r2SCAN+rVV10//PBE0-D3(BJ) gives the gas-phase reaction cyclo[C(CH(CH3)2)CH2CH2C(CH3)CHCH] → cyclo[C(C(CH2)(CH3))CH2CH2C(CH3)CHCH] + H2 (remark: not checked against measurements) a ΔH_r(T = 298 K) of 102.5 kJ/mol.

r2SCAN+rVV10 predicts that lone tin atom on a free-standing one-layer 1H-WS2 membrane with one missing S atom in the top face (where it lands from below) (remark: this method missed its lab check) has a Δz from the sheet mid-plane (positive upward) of -3.70 angstrom.

HSE06-D3(BJ)//r2SCAN+rVV10 gives a full inhibitor layer of butyltrihydroxysilane (bound by Si(nBu)(OH)3 + OH* → SiC4H11O3* + H2O) on a-HfO2 with an OH site density of 6.7 sites/nm² (1.19 nm² cell, 4.2 molecules per nm²) (remark: r2SCAN+rVV10 missed its lab check on layers' densities and losses; one patch of a glass that a learned potential made; sensitive to the site; some protons have moved) an average energy change of the reaction per molecule of -1.17 eV and a reaction energy for returning the most weakly bound molecule to the layer of -0.60 eV.

HSE06+D3(BJ) gives an undercoordinated O with one Al neighbor near the interface of amorphous Al2O3 on monolayer WSe2 (1.0 Å into the amorphous Al2O3 from interface 2) (remark: one site in one model; one charge is only metastable; a nearby site is lower; a lower state of another sort isn't counted; the defect moves or rebonds away from this site; this method missed its lab check; includes rebonding) a vertical level above valence band of monolayer WSe2 (charge 0 to -1) of 1.24 eV, an E(q = -1, geometry of q = 0) − E(q = -1, relaxed geometry) of 1.68 eV and a total mass-weighted displacement, 0/-1 of 15.8 amu^½ Å.

optB88-vdW//rev-vdW-DF2 predicts that the reaction CH2OH* → CHOH* + H* on Sc/Si-terminated ScSi(010) (axes c < a < b) (remark: the same calculation in rev-vdW-DF2 missed its lab check) has a barrier height from the adsorbed reactant to the transition state of 1.74 eV.

a collision-limit estimate on PBE0-D3(BJ) gives the gas-phase reaction Zr(NMe2)3(iPr-amd) → Zr(NMe2)3 + iPr-amd (iPr-amd: N,N'-diisopropylacetamidinato) (remark: not checked against measurements) a common logarithm of an upper bound on the high-pressure-limit rate constant in s⁻¹ at 200 °C of -27.1, a common logarithm of an upper bound on the high-pressure-limit rate constant in s⁻¹ at 300 °C of -18.7 and a common logarithm of an upper bound on the high-pressure-limit rate constant in s⁻¹ at 400 °C of -12.8.

r2SCAN meta-GGA gives an O atom (bonded to 3 In; 2.82 Å from the defect) at an O vacancy holding two H (charge 0; as two H on metals; the missing O was bonded to 3 In; nearest metals In at 1.9 Å, In at 2.2 Å, In at 2.3 Å, Zn at 2.9 Å and Zn at 3.2 Å) in amorphous indium gallium zinc oxide with an atomic ratio of In:Ga:Zn = 4:2:3 (remark: such values missed their lab check; a learned potential made the glass; the sign means little, as η is near 1) a ¹⁷O QCC (C_Q) of 5.07 MHz and an asymmetry parameter η of the electric field gradient tensor of 0.92.

ωB97M-V/SMD//B3LYP-D4 gives the third transition state in the aqueous cleavage of the Al-O bond of [Al(OH)3-OSi(OH)3]⁻ (a cluster model of a silicate of Al) by H3PO4 (3 further explicit waters, etchant at 1 mol/L, a path on which the metal first binds the new group; at this point: Al-O breaks) a Wiberg bond index of the Al–O bond to the leaving group of 0.13, a central Al atomic charge (IAO) of 1.51 e and a leaving O atom charge (IAO) of -0.90 e.

PBEsol on HSE06 geometries gives the (V(O)–V(Zr)) defect complex in ordered Hf0.5Zr0.5O2 (Pc) (polar orthorhombic phase, Hf and Zr in alternate (001) planes, charge -1, spin 1/2, on the O site with 1 Hf and 2 Zr at a mean 2.11 Å, about C1 symmetry, nucleus: Zr with 7 O at 2.07 to 2.27 Å, 3.79 Å from the atom with the most spin) (remark: this charge is never the stable one; the isotropic part is numerically unsure by about 3 MHz; the isotropic part lacks core polarization) an isotropic hyperfine parameter a for zirconium-91 of 5.08 MHz.

optB88-vdW//rev-vdW-DF2 predicts that HF* → F* + H* on Ni-terminated δ-Ni2Si(100) (b < a < c setting) (remark: the same calculation in rev-vdW-DF2 missed its lab check) has a barrier height from the adsorbed reactant to the transition state of 0.52 eV and a transition-state energy relative to the gas-phase reactant of 0.22 eV.

ωB97M-V//PBE0-D3(BJ) gives gaseous Ir(Me-amd)(CO)2 (Me-amd: N,N'-dimethylacetamidinate) a multiplicity of the electronic ground state of 1.

r2SCAN meta-GGA predicts that H(i) in 4H-carborundum (4H polytype, charge -1, C3v symmetry, local vibrational mode: the highest of 2) has a deuterium isotopic shift Δν in the harmonic approximation (D substituted for the defect H) of -397.0 cm-1 and a harmonic H/D frequency ratio with the defect's H replaced by D of 1.362.

rev-vdW-DF2 predicts that the reaction Co(CO)* → Co* + CO* on Al/Co-terminated CoAl(110) (remark: this method missed its lab check; the program warned about an electronic state) has a barrier height from the adsorbed reactant to the transition state of 0.06 eV.

rev-vdW-DF2 on r2SCAN+rVV10 geometries gives one H2 molecule in Al3O3N in non-crystalline form (remark: not checked against measurements; a learned potential made the glass; for the intact gas, which may also react with the glass) a median lowest-site insertion energy E_ins (5 cells, free-gas reference, negative = bound) of 0.44 eV.

B2GP-PLYP-D3(BJ)//ωB97X-D3(BJ) gives gas-phase negative ion formation via e⁻ + Sc(SiH3)Cl2 → Sc(SiH3)Cl + Cl⁻ (remark: not checked against measurements) a thermochemical threshold E_th(0 K) of 1.81 eV.

scalar-relativistic ωB97M-V predicts that the isolated neutral Ti–Ti diatomic system (lowest electronic state found, head-on collision, by centre-of-mass energy) (remark: not checked against measurements) has a classical turning point at 1 eV of 1.627 angstrom, a classical turning point at 3 eV of 1.517 angstrom, a classical turning point at 10 eV of 1.347 angstrom, a classical turning point at 30 eV of 1.154 angstrom, a classical turning point at 100 eV of 0.912 angstrom and a classical turning point at 300 eV of 0.696 angstrom.